Task: estimate the r²SCAN result for the (110) surface of Ga2 Mo1 Ti3 [No. 123] (film thickness 9.0 Å).
Answer: surface energy 1.97 J/m2

Task: estimate the HSE result for the (11-20) surface of SrNiCuSi [P-6m2] (4.0 Å film) (remark: doubtful: it includes the strain energy of another functional's geometry).
Answer: surface energy 1.08 J/m2

Task: estimate the GGA-PBEsol result for the (10-10) surface of Sc6IrSb2 [P-62m] (19.8 Å film).
Answer: surface energy 1.12 J/m2

Q: What does GGA-PBEsol give for the (100) surface of Ca1 N1 Ni1 P1 [No. 129] (film thickness 10.9 Å)?
A: The surface energy is 1.41 J/m2.

Task: estimate the r²SCAN result for the (010) surface of In1 Rh2 Y2 [No. 71] (film thickness 8.7 Å).
Answer: surface energy 1.51 J/m2

Task: estimate the PET-OMat-S (machine-learned potential) result for the (11-20) surface of Au1 Co1 O2 [No. 166] (film thickness 7.2 Å).
Answer: surface energy 1.03 J/m2

Task: estimate the GGA-PBEsol result for the (100) surface of Ba1 P2 Rh1 Ru1 [No. 119] (film thickness 4.0 Å).
Answer: surface energy 1.46 J/m2

Task: estimate the r²SCAN result for the (100) surface of Co1 Ni3 [No. 44] (film thickness 7.3 Å).
Answer: surface energy 2.48 J/m2

Q: What does r²SCAN+SOC give for the (100) surface of Pt1 Si2 Zr2 [No. 71] (film thickness 3.8 Å) (remark: doubtful: it includes the strain energy of another functional's geometry)?
A: The surface energy is 2.31 J/m2.

Task: estimate the HSE result for the (001) surface of F6 Li2 Sn1 [No. 136] (film thickness 13.8 Å).
Answer: surface energy 0.22 J/m2

Task: estimate the GGA-PBEsol result for the (110) surface of ordered Hf<sub>0.5</sub>Ti<sub>0.5</sub>Ge<sub>2</sub> [No. 12] (film thickness 11.8 Å).
Answer: surface energy 1.38 J/m2

Task: estimate the r²SCAN result for the (100) surface of Mo1 Pt3 [No. 139] (film thickness 7.7 Å).
Answer: surface energy 2.43 J/m2